With r²SCAN, we obtain for Nb5GaB2 (I4/mcm) a mean ε2 over 800–2500 nm (interband only, no Drude term) of 39.